First-principles data

Task: estimate the r²SCAN result for an O atom (bonded to 1 In and 2 Ga; 3.00 Å from the defect) at interstitial H (charge -1; as H on metal; nearest metals Zn at 1.6 Å, Zn at 1.7 Å, Zn at 2.9 Å, Zn at 3.1 Å and In at 3.3 Å) in InGaZnO₄ in a low-density amorphous state at 5.53 g/cm³ (remark: not checked against measurements; a learned potential made the glass; usually not the lowest form at this charge; without the cell's charged background, about 0.2 eV higher per unit of positive charge; with the core hole its sign may differ).
Answer: initial-state contribution to the O 1s binding energy shift from the average over O atoms in the defect-free film 0.41 eV and O 1s binding energy shift in the initial-state approximation, relative to the same atom without the defect -0.06 eV